## VTeSe in P2/m
HSEsol results
remark: doubtful: it includes the strain energy of another functional's geometry
energy of mixing from VTe2 and VSe2 in the P-3m1 structure: -11.47 meV/atom

## V$_2$TeSe$_3$ in P-3m1
HSEsol results
remark: doubtful: it includes the strain energy of another functional's geometry
energy of mixing from VTe2 and VSe2 in the P-3m1 structure: -2.302 meV/atom